First-principles data

crystal, case, method, remark, result
gaseous VCp2, -, ωB97M-V//PBE0-D3(BJ), -, spin multiplicity 2S+1 of the electronic ground state 4
gaseous MnMe(CO)3, name: tricarbonyl(methyl)manganese, ωB97M-V//ωB97X-D3(BJ), a ground state's spin is unsure, lowest-energy spin multiplicity 1
gaseous CoFCl2⁻, anion of: dichlorofluorocobalt, ωB97M-V//ωB97X-D3(BJ), -, lowest-energy spin multiplicity 4
gaseous SiI(OMe)2⁺, cation of: iododimethoxosilicon, ωB97M-V//ωB97X-D3(BJ), -, lowest-energy spin multiplicity 1
gaseous RuClBr3, name: tribromochlororuthenium, ωB97M-V//ωB97X-D3(BJ), -, lowest-energy spin multiplicity 1
gaseous BMe(PH3), name: methyl(phosphine)boron, ωB97M-V//ωB97X-D3(BJ), a ground state's spin is unsure, lowest-energy spin multiplicity 3
gaseous RuO2(OH)2, name: dihydroxodioxoruthenium, ωB97M-V//ωB97X-D3(BJ), -, lowest-energy spin multiplicity 1
gaseous Ir(OH)3⁺, cation of: trihydroxoiridium, ωB97M-V//ωB97X-D3(BJ), -, lowest-energy spin multiplicity 2
gaseous IrS3⁻, anion of: iridium trisulfide, ωB97M-V//ωB97X-D3(BJ), -, lowest-energy spin multiplicity 3
gaseous Rh(NMe2)3⁻, anion of: tris(dimethylamido)rhodium, ωB97M-V//ωB97X-D3(BJ), -, lowest-energy spin multiplicity 2
gaseous Rh(allyl)3⁻, "rearranged, anion of: tris(allyl)rhodium", ωB97M-V//ωB97X-D3(BJ), -, lowest-energy spin multiplicity 2
gaseous Si(SiH3)⁺, cation of: (silyl)silicon, ωB97M-V//ωB97X-D3(BJ), -, lowest-energy spin multiplicity 1
gaseous As(tBu)⁻, anion of: (tert-butyl)arsenic, ωB97M-V//ωB97X-D3(BJ), -, lowest-energy spin multiplicity 2
gaseous Mo(NtBu)F⁺, cation of: (tert-butylimido)fluoromolybdenum, ωB97M-V//ωB97X-D3(BJ), -, lowest-energy spin multiplicity 3
gaseous HfMe2, -, ωB97M-V//PBE0-D3(BJ), -, spin multiplicity 2S+1 of the electronic ground state 1
gaseous FeS2⁻, anion of: iron disulfide, ωB97M-V//ωB97X-D3(BJ), -, lowest-energy spin multiplicity 6
gaseous GeI3⁺, cation of: triiodogermyl radical, ωB97M-V//ωB97X-D3(BJ), -, lowest-energy spin multiplicity 1
gaseous RuCl, name: ruthenium monochloride, ωB97M-V//ωB97X-D3(BJ), -, lowest-energy spin multiplicity 4
gaseous Ta(NtBu)(NMe2), name: (tert-butylimido)(dimethylamido)tantalum, ωB97M-V//ωB97X-D3(BJ), -, lowest-energy spin multiplicity 1
gaseous NBr2⁻, "in loosely held pieces, anion of: nitrogen dibromide", ωB97M-V//ωB97X-D3(BJ), -, lowest-energy spin multiplicity 3
gaseous MoHCl4, -, ωB97M-V//PBE0-D3(BJ), -, spin multiplicity 2S+1 of the electronic ground state 2
gaseous CoOBr⁻, anion of: bromooxocobalt, ωB97M-V//ωB97X-D3(BJ), -, lowest-energy spin multiplicity 4
gaseous Rh(CO)2, -, ωB97M-V//ωB97X-D3(BJ), -, 2S+1 (ground state) 2
gaseous IrH(CO)⁻, anion of: carbonylhydridoiridium, ωB97M-V//ωB97X-D3(BJ), -, lowest-energy spin multiplicity 2
gaseous Cr(acnac)3, acnac: 4-methylamino-3-penten-2-onato, ωB97M-V//PBE0-D3(BJ), -, spin multiplicity 2S+1 of the electronic ground state 4
gaseous CrCl3, name: chromium trichloride, ωB97M-V//ωB97X-D3(BJ), -, lowest-energy spin multiplicity 4
gaseous CoCl2(NCMe), name: (acetonitrile)dichlorocobalt, ωB97M-V//ωB97X-D3(BJ), -, lowest-energy spin multiplicity 4
gaseous Ni(dmap)⁻, anion of: (1-dimethylamino-2-propoxo)nickel, ωB97M-V//ωB97X-D3(BJ), a ground state's spin is unsure, lowest-energy spin multiplicity 3
gaseous CoOF2, name: difluorooxocobalt, ωB97M-V//ωB97X-D3(BJ), -, lowest-energy spin multiplicity 4
gaseous BrCN, name: cyanogen bromide, ωB97M-V//ωB97X-D3(BJ), -, lowest-energy spin multiplicity 1
gaseous Cu(mmp), mmp: 1-methoxy-2-methyl-2-propoxo, ωB97M-V//PBE0-D3(BJ), -, spin multiplicity 2S+1 of the electronic ground state 1
gaseous Ru(EtCp)(CO)2⁺, "rearranged, cation of: dicarbonyl(ethylcyclopentadienyl)ruthenium", ωB97M-V//ωB97X-D3(BJ), -, lowest-energy spin multiplicity 1